Simulation summary

formula	space group	functional	formation enthalpy [eV atom⁻¹]
BaKBiTe3	P21/m	PET-MAD-S 1.6 (machine-learned potential)	-1.18